formula, space group, case, lab value, theory, remark, result
CoNiCu, "P3m1, #156", "(11-20)-oriented surface, film 3.7 angstroms in thickness", -, DFT (PBEsol), -, mean nearest-neighbour distance 2.336 Å; distance between the top and bottom atomic planes of the slab 2.451 Å; minimum distance between any two atoms 2.169 Å
ZrHfN2, P4/mmm, "(110) surface, 6.8 Å film", -, DFT (LDA), doubtful, average DOS within approximately ±0.2 eV of the Fermi level 0.318 states/eV per atom
PtPdAlZn, "Fmmm, #69", -, -, DFT (PBEsol), -, average distance from Al to its 12 nearest neighbors 2.716 Å
TiSn3S7Se, "Cm, #8", "free-standing 2D crystal, layer count 1", -, DFT (PBEsol), doubtful: it includes the strain energy of another functional's geometry, E_form -0.60 eV per atom
FePTe3, -, sheet, -, DFT (PBE), -, EA 4.65 eV
ordered BiSbSe1.5Te1.5, "Cm, #8", -, -, MACE-MPA-0+D3(BJ) (machine-learned potential), -, E_form -0.26 eV per atom
SiO2, -, "thin film exposing the (010) face, thickness ≈ 9 Å", -, hybrid DFT (HSE06), -, EA 4.48 eV
zinc-blende BAs, -, "(110)-oriented surface, film 5.1 angstroms in thickness", -, DFT (r2SCAN), -, E_surf 1.64 J m⁻²
SnGe5, "Imm2, #44", "(010)-oriented surface, 6.2 Å slab, dangling bonds saturated with H", -, DFT (PBEsol), -, E_vac − E_VBM 4.33 eV
KYF2I2, "R3m, #160", -, -, PBE+D3(BJ), -, lattice parameter a 4.194 Å; unit-cell parameter c 32.09 Å; mass density 4.278 g cm⁻³; mean nearest-neighbour distance 2.636 Å; mean layer spacing 10.70 Å
zinc-blende GaP, F-43m, "(110) surface, 9.6 Å film", bulk GaP (F-43m): smallest direct gap = 2.9 eV (300 K), hybrid DFT (HSE06), -, calculated lowest direct band-gap energy E_dir 2.341 eV
SnCdTe2, R-3m, "(11-20) surface, 4.3 Å film", -, DFT (PBE), -, calculated lowest direct band-gap energy E_dir 1.327 eV